{"formula": "an NbOI2-type monolayer of NbOClBr (Cl and Br on alternate bridges, with the metals paired across Cl)", "case": "relaxed from a polar start", "xc": "HSE06 on r2SCAN+rVV10 geometries", "remark": "not checked against measurements", "in-plane 2D polarization [pC/m]": 133, "effective charge of a metal atom over its polar displacement [e]": 9.6}